{"compound": "monoclinic GeTe2", "space_group": "C2/c", "system": "(001) face, t_film = 20.1 Å", "method": "AM05", "calculated direct band gap [eV]": 0.416}